Calculated properties

When Ru thermal ALD on Ru(10-15) with Ru(Me-amd)2(CO)2 as the precursor and N2H4 as the co-reactant (doses: 10 Pa for 2 s then 100 Pa for 10 s, with 5 s purges, Me-amd: N,N'-dimethylacetamidinate) is calculated with a mean-field microkinetic model on RPBE//rev-vdW-DF2 (worse than guessing on published processes) (remark: this model missed its lab check; every site acts as a step edge in the model; the precursor already loosens a ligand as it lands; the model has no sink for the precursor's carbon, so any that stays limits growth; self-limited growth; growth that counts as self-limited may still rise with the dose), the net Ru growth per cycle (300 °C) is 5.3 atoms/nm² and the net Ru growth per cycle (400 °C) is 22 atoms/nm².